| crystal | symmetry | theory | remark | formation energy referenced to the I-4m2 phases of RbCsAu$_4$P$_2$ and RbCsAu$_4$As$_2$ [meV per atom] |
|---|---|---|---|---|
| RbCsAu$_4$AsP | F222, #22 | HSE | doubtful: it includes the strain energy of another functional's geometry | 0.437 |